LAK ΔSCF on r2SCAN geometries gives a Ga atom (neighbours O at 1.79, 1.84, 1.84 and 1.89 Å; nearest metal Ga at 2.83 Å) in amorphous Ga-Zn-O with Ga:Zn = 5:1 (sample 8, generated by quenching, no defect introduced) (remark: not checked against measurements; a learned potential made the glass) a ΔBE(Ga 2p) relative to the Ga mean in the defect-free film of -0.37 eV.
PBEsol ΔSCF on r2SCAN geometries gives the Ga–Ca complex (Ga_i–Ca_Ga) in monoclinic gallium(III) oxide (charge 0, on the Ga site with 6 O at 1.94 to 2.07 Å, atom: Ga with 4 O at 1.94 to 2.04 Å and 1 Ga at 2.25 Å, part of the defect) (remark: such values missed their lab check, which had only other elements) a Ga 2p binding energy minus its site-averaged value in the defect-free lattice of -0.55 eV.